{"formula": "C18H10Te4", "sg": "P-1", "case": "at 3 GPa", "xc": "rVV10", "remark": "without LO-TO splitting", "highest zone-center phonon frequency [cm⁻¹]": 3169}
{"formula": "AgNi", "sg": "P4/mmm", "xc": "PBEsol", "remark": "without LO-TO splitting", "highest zone-center phonon frequency [cm⁻¹]": 242}
{"formula": "Nb4InGaC2", "sg": "P-6m2, #187", "xc": "PET-MAD-S 1.6 (machine-learned potential)", "remark": "without LO-TO splitting", "highest zone-center phonon frequency [cm⁻¹]": 589}
{"formula": "NbPtCu4", "sg": "F-43m, #216", "xc": "PET-MAD-S 1.6 (machine-learned potential)", "remark": "without LO-TO splitting", "highest zone-center phonon frequency [cm⁻¹]": 383}
{"formula": "Pt6InGe", "sg": "Fmmm", "xc": "SevenNet-0 (machine-learned potential)", "remark": "without LO-TO splitting", "highest zone-center phonon frequency [cm⁻¹]": 161}
{"formula": "Sc4AuAg2Al", "sg": "R-3m, #166", "xc": "PBEsol", "remark": "without LO-TO splitting", "highest zone-center phonon frequency [cm⁻¹]": 280}
{"formula": "Mn2Ir2Co2GaSi", "sg": "P-4m2, #115", "xc": "PBEsol", "remark": "without LO-TO splitting", "highest zone-center phonon frequency [cm⁻¹]": 340}
{"formula": "Mo4GeC2As", "sg": "P-6m2, #187", "xc": "MACE-MPA-0 (machine-learned potential)", "remark": "without LO-TO splitting", "highest zone-center phonon frequency [cm⁻¹]": 392}
{"formula": "Ru3Mo3Ni2", "sg": "P4mm", "xc": "HSE06", "remark": "without LO-TO splitting", "highest zone-center phonon frequency [cm⁻¹]": 256}
{"formula": "Li2ZnTi3O8", "sg": "P2_13, #198", "case": "-1.6% biaxial strain in the (001) plane", "xc": "PBEsol", "remark": "without LO-TO splitting", "highest zone-center phonon frequency [cm⁻¹]": 720}
{"formula": "Mg2ZnAl", "sg": "P4mm", "xc": "PET-OMat-S (machine-learned potential)", "remark": "without LO-TO splitting", "highest zone-center phonon frequency [cm⁻¹]": 241}
{"formula": "Cu2GaTiS4", "sg": "I-4, #82", "xc": "MACE-MPA-0 (machine-learned potential)", "remark": "without LO-TO splitting", "highest zone-center phonon frequency [cm⁻¹]": 351}
{"formula": "KBa2BiO5", "sg": "Immm, #71", "xc": "SG4", "remark": "without LO-TO splitting", "highest zone-center phonon frequency [cm⁻¹]": 543}
{"formula": "LuFeSi", "sg": "P4/nmm, #129", "xc": "r2SCAN", "remark": "without LO-TO splitting", "highest zone-center phonon frequency [cm⁻¹]": 395}
{"formula": "Ni3Cu3Sn2", "sg": "Pmmm", "xc": "PET-OMat-S (machine-learned potential)", "remark": "without LO-TO splitting", "highest zone-center phonon frequency [cm⁻¹]": 221}
{"formula": "SrTlO6Cl", "sg": "P312, #149", "xc": "MACE-MPA-0 (machine-learned potential)", "remark": "without LO-TO splitting", "highest zone-center phonon frequency [cm⁻¹]": 626}